Ba2MnFeO5 [Fmmm]; PBE+U; largest local magnetic moment (spin contribution): 4.120 Bohr magnetons
FeBi [Cmcm]; LDA (remark: not the ground state); largest local magnetic moment (spin contribution): 2.139 Bohr magnetons
perovskite RbMnF3, biaxial ε∥ = +2%, (001) plane; PBE+U; largest local magnetic moment (spin contribution): 4.564 Bohr magnetons; strain-induced change in total energy: 3.734 meV per atom; mean in-plane stress (negative in compression): 2.124 GPa
Na2Mn2Sb2O7 [P-3m1]; PBE+U; largest local magnetic moment (spin contribution): 4.000 Bohr magnetons